Computed values

monoclinic (P21/c) Hf0.5Zr0.5O2 with La on 3.12% of the cation sites and F on 1.56% of the anion sites, stress-free, one quasi-random Zr16Hf15LaO63F cell
functional: r2SCAN+rVV10
remark: not checked against measurements
Hill bulk modulus, B_H: 171 GPa
shear modulus (Voigt–Reuss–Hill average): 94 GPa

polar orthorhombic (Pca21) ZrO₂ with Cd on 3.12% of the cation sites and compensating vacancies on 1.56% of the O sites, fully relaxed Zr₃₁CdO₆₃ supercell, one special quasi-random structure
functional: r²SCAN
remark: not checked against measurements
Hill bulk modulus, B_H: 201 GPa
shear modulus (Voigt–Reuss–Hill average): 99 GPa

Hf₀.₅Zr₀.₅O₂ (polar orthorhombic, Pca2_1) co-doped with La on 6.25% and Ge on 3.12% of cation sites, with charge-compensating vacancies on 1.56% of the O sublattice, fully relaxed Zr₁₅Hf₁₄La₂GeO₆₃ supercell, one special quasi-random structure
functional: r²SCAN
remark: not checked against measurements
Hill bulk modulus, B_H: 193 GPa
shear modulus (Voigt–Reuss–Hill average): 92 GPa

polar orthorhombic (Pca21) ZrO2 with Tb on 6.25% of the cation sites and compensating vacancies on 1.56% of the O sites, stress-free, one quasi-random Zr30Tb2O63 cell
functional: LDA
remark: not checked against measurements
Hill bulk modulus, B_H: 224 GPa
shear modulus (Voigt–Reuss–Hill average): 97 GPa

chromium-doped tetragonal ZrO₂ (space group P42/nmc) with Cr on 6.25% of its cation sites and compensating vacancies on 1.56% of its O sites, fully relaxed Zr₃₀Cr₂O₆₃ supercell, one special quasi-random structure
functional: r2SCAN+rVV10
remark: not checked against measurements
Hill bulk modulus, B_H: 174 GPa
shear modulus (Voigt–Reuss–Hill average): 62 GPa

polar orthorhombic (Pca21) Hf₀.₅Zr₀.₅O₂ with Mn on 9.38% of the cation sites and compensating vacancies on 4.69% of the O sites, fully relaxed Zr₁₅Hf₁₄Mn₃O₆₁ supercell, one special quasi-random structure
functional: LDA
remark: not checked against measurements; the gap is narrow, which makes responses unsure
Hill bulk modulus, B_H: 204 GPa
shear modulus (Voigt–Reuss–Hill average): 83 GPa

Hf₀.₅Zr₀.₅O₂ (polar orthorhombic, Pca2_1) co-doped with La on 3.12% and Gd on 3.12% of cation sites, with charge-compensating vacancies on 1.56% of the O sublattice, fully relaxed Hf₁₅Zr₁₅LaGdO₆₃ supercell, one special quasi-random structure
functional: PBEsol
remark: not checked against measurements
Hill bulk modulus, B_H: 201 GPa
shear modulus (Voigt–Reuss–Hill average): 99 GPa

cation-codoped polar orthorhombic ZrO₂ containing Y (12.5% of cation sites) and Ta (12.5% of cation sites), fully relaxed Zr₂₄Y₄Ta₄O₆₄ supercell, one special quasi-random structure
functional: r2SCAN+rVV10
remark: not checked against measurements
Hill bulk modulus, B_H: 196 GPa
shear modulus (Voigt–Reuss–Hill average): 103 GPa

monoclinic (P21/c) HfO2 with Ni on 6.25% of the cation sites and compensating vacancies on 3.12% of the O sites, stress-free, one quasi-random Hf30Ni2O62 cell
functional: r2SCAN+rVV10
remark: not checked against measurements
Hill bulk modulus, B_H: 199 GPa
shear modulus (Voigt–Reuss–Hill average): 96 GPa

HfO₂ (polar orthorhombic, Pca2_1) co-doped with Gd on 12.5% and Ge on 6.25% of cation sites, with charge-compensating vacancies on 3.12% of the O sublattice, fully relaxed Hf₂₆Gd₄Ge₂O₆₂ supercell, one special quasi-random structure
functional: PBEsol
remark: not checked against measurements
Hill bulk modulus, B_H: 189 GPa
shear modulus (Voigt–Reuss–Hill average): 81 GPa

polar orthorhombic (Pca21) Hf₀.₅Zr₀.₅O₂ with Sc on 6.25% of the cation sites and compensating vacancies on 1.56% of the O sites, fully relaxed Hf₁₅Zr₁₅Sc₂O₆₃ supercell, one special quasi-random structure
functional: r2SCAN+rVV10
remark: not checked against measurements
Hill bulk modulus, B_H: 218 GPa
shear modulus (Voigt–Reuss–Hill average): 108 GPa

P21/c ZrO₂ containing clusters of neighboring substitutional Ce atoms at an overall cation fraction of 12.5%, no external stress, supercell composition Zr₂₈Ce₄O₆₄
functional: r2SCAN+rVV10
remark: not checked against measurements
Hill bulk modulus, B_H: 140 GPa
shear modulus (Voigt–Reuss–Hill average): 81 GPa

Li-doped monoclinic ZrO₂ (P21/c) with Li on 6.25% of cation sites and charge-compensating vacancies on 4.69% of O sites, fully relaxed Zr₃₀Li₂O₆₁ supercell, one special quasi-random structure
functional: r2SCAN+rVV10
remark: not checked against measurements
Hill bulk modulus, B_H: 184 GPa
shear modulus (Voigt–Reuss–Hill average): 82 GPa

ZrO₂ in the tetragonal P42/nmc phase with 3.12% indium and 3.12% niobium substitution on the cation sublattice, fully relaxed Zr₃₀InNbO₆₄ supercell, one special quasi-random structure
functional: r2SCAN+rVV10
remark: not checked against measurements
Hill bulk modulus, B_H: 192 GPa
shear modulus (Voigt–Reuss–Hill average): 71 GPa

monoclinic (P21/c) ZrO2 with Sc on 6.25% of the cation sites and F on 3.12% of the anion sites, stress-free, one quasi-random Zr30Sc2O62F2 cell
functional: r2SCAN+rVV10
remark: not checked against measurements
Hill bulk modulus, B_H: 177 GPa
shear modulus (Voigt–Reuss–Hill average): 90 GPa

zinc-doped tetragonal HfO₂ (space group P42/nmc) with Zn on 9.38% of its cation sites and compensating vacancies on 4.69% of its O sites, fully relaxed Hf₂₉Zn₃O₆₁ supercell, one special quasi-random structure
functional: r2SCAN+rVV10
remark: not checked against measurements; the tetragonal cell is distorted, and is tetragonal only on average
Hill bulk modulus, B_H: 218 GPa
shear modulus (Voigt–Reuss–Hill average): 90 GPa